Calculated properties

formula  symmetry  case  theory  remark  γ_surf [J/m²]
HgBi₂  P3̄m1  (0001)-oriented surface, d_slab = 10.7 Å  r2SCAN meta-GGA  -  0.9
Sr₂MgAu  P4/mmm  (110)-oriented surface, d_slab = 16.1 Å  DFT-LDA  doubtful: it includes the strain energy of another functional's geometry  0.6
La₂PtSi₂  C2/m  (010)-oriented surface, d_slab = 8.6 Å  SevenNet-0 (machine-learned potential)  -  0.9
Ti3Ir2Pd  P4/mmm  (110) surface, 8.1 Å film  PET-OMat-S (machine-learned potential)  -  1.8